Simulation summary

Ga$_{2}$Sc$_{2}$LaN$_{5}$ (space group R$\bar{3}$m, no. 166) / HSE / calculated band gap: 1.10 eV